First-principles data

Task: estimate the DFT-r2SCAN result for Zn$_{2}$IrOs$_{3}$Ta$_{2}$ (#123).
Answer: density ρ 17.52 g/cc, decomposition energy (negative if stable) 80 meV atom⁻¹, cohesive energy of the solid 6.52 eV per atom and density of states at the Fermi level 0.30 per eV per atom

Q: What does Boltzmann equation in r2SCAN give for chalcopyrite BeGeP$_{2}$ (temperature: 450)?
A: The Tr(κ$_{L}$)/3 at 450 K from DFT (r2SCAN) and the Boltzmann transport equation is 42.47 W/(m·K), the worst-direction phonon thermal conductivity k$_{ph}$ at 450 K (Boltzmann transport, r2SCAN) is 41.78 W/(m·K), the highest-to-lowest directional ratio of lattice thermal conductivity κ$_{l}$ at 450 K obtained by solving the BTE with r2SCAN force constants is 1.05, the average frequency-normalised phonon linewidth at 450 K (Boltzmann transport, r2SCAN) is 0.39 % and the proportion of κ$_{L}$ due to wave-like phonon tunnelling at 450 K (Boltzmann equation, r2SCAN) is 0.54 %.